dissociative attachment process e + BH<sub>2</sub>F → F⁻ + BH<sub>2</sub> in the gas phase | PBE0-D3(BJ)//ωB97X-D3(BJ) (remark: not checked against measurements) | 0 K thermochemical limit for the reaction: 3.89 eV
amorphous-phase Si<sub>3</sub>N<sub>4</sub>, reaction Si-N + H2S → Si-SH + H-N of one molecule with one Si-N bond, at one 1.74 Å bond picked as typical, with the attacked Si bonded to 4 N, and the leaving N to 3 Si at angles of 109° and 130° to the bond | r2SCAN on r2SCAN+rVV10 geometries (remark: the same calculation in r2SCAN+rVV10 missed its lab check on reaction energies; a learned potential made the glass; other bonds change too; the attacked bond doesn't fully break) | energy of reaction from the separated gas molecule and glass, negative when energetically favored: 3.14 eV
the gas-phase dissociation NiPr → iPr + N, parent molecule: isopropylnitrene | PBE0-D3(BJ)//ωB97X-D3(BJ) (remark: not checked against measurements) | bond dissociation energy at 0 K: 3.18 eV
gas-phase dissociation Ga(EtCp)Me⁻ (rearranged) → Ga(EtCp) + CH3⁻ | ωB97M-V//ωB97X-D3(BJ) (remark: not checked against measurements) | ΔE<sub>diss</sub>(0 K): 1.90 eV
O<sub>3</sub> on the fluorinated (111) surface of bixbyite In<sub>2</sub>O<sub>3</sub> carrying 3.4 bridging F atoms per nm², coverage 0.56 per nm², intact | HSE06-D3//r2SCAN+rVV10 (remark: not checked against measurements) | E<sub>slab</sub>+ads − E<sub>slab</sub> − E<sub>ads</sub>,free: -0.42 eV
tetragonal rutile SnO<sub>2</sub>, vacancy-assisted diffusion of substitutional silicon on tin sites, path: the lowest for long-range travel along one line, charge -4 | r2SCAN meta-GGA (remark: a rival form or path lies close; not checked against measurements) | lowest principal component of the activation elastic dipole tensor, transition state minus the orientation average of the ground state (positive if the crystal expands): -10.4 eV | middle eigenvalue of ΔP = P<sub>saddle</sub> − ⟨P<sub>ground</sub> state⟩, with ⟨ ⟩ the average over orientations (positive for lattice expansion): 4.1 eV | largest principal value of the saddle-point elastic dipole tensor relative to the orientationally averaged ground-state dipole tensor (positive for lattice expansion): 12.3 eV
bare W(110) surface, reaction SiMe2(C2H4CF3)(NMe2) → SiMe2(C2H4CF3)* + NMe2* (SiMe2(C2H4CF3)(NMe2) = (dimethylamino)dimethyl(3,3,3-trifluoropropyl)silane), 1.13 nm² cell | r2SCAN+rVV10 (remark: not checked against measurements) | energy of the adsorbed products relative to the separated reactants, with surface annealing: -2.55 eV
Al<sub>0.75</sub>Sc<sub>0.25</sub>N (wurtzite), Zn content 8.33% and Ti content 8.33% of cation sites, stress-free, one quasi-random Al28Sc12Ti4Zn4N48 cell | r2SCAN+rVV10 (remark: not checked against measurements) | unit-cell dimension a: 3.256 Å | lattice constant c: 5.004 Å
diamond cubic Si [Fd-3m], Sn on Si's site next to interstitial N, charge -1, atom: Sn with 4 Si at 2.55 to 2.61 Å, part of the defect | PBEsol ΔSCF on r2SCAN geometries (remark: such values missed their lab check, which had only other elements; one k-point can split like atoms by about 0.3 eV) | Sn 3d binding energy minus that of tin substituting for silicon in charge state 0: -0.10 eV
gaseous aluminium trichloride dimer (Al2Cl6), Cl atom (bonded to 2 Al; one of 2 alike), isolated molecule | HSE06 ΔSCF on r2SCAN+rVV10 geometries (remark: its lab check passed, but lacked some of these elements) | E<sub>B</sub>(Cl 2p3/2) (E<sub>vac</sub> = 0, calibrated to one experimental line): 207.52 eV | Cl 2p3/2 core-level shift with respect to H-bound Cl in gaseous HCl: 0.13 eV
TiN(111), with a full layer of O in the places of the next N, and H on one O in three, reaction O-H* + Hf(NMe2)4 → O-Hf(NMe2)3* + HNMe2 (with further changes of bonds; Hf(NMe2)4 = tetrakis(dimethylamido)hafnium), 0.93 nm² cell, gas at 10 Pa | transition-state theory on optB88-vdW//r2SCAN+rVV10 (remark: r2SCAN+rVV10 missed its lab check on sticking probabilities; a lower, reacted state exists; an upper limit; no saddle was found; other bonds change too) | log10 of the net turnover frequency in s⁻¹ at 150 °C, neglecting competing reactions: 4.1 | log10 of the net turnover frequency in s⁻¹ at 250 °C, neglecting competing reactions: 4.1 | log10 of the net turnover frequency in s⁻¹ at 350 °C, neglecting competing reactions: 4.0 | log10 of the net turnover frequency in s⁻¹ at 450 °C, neglecting competing reactions: 4.0
reaction IrO(MeCp)* → Ir(MeCp)* + O* on Ir(111) | RPBE//rev-vdW-DF2 (remark: this method puts whole depositions too far uphill) | ΔE of reaction with adsorbates at infinite separation: -0.77 eV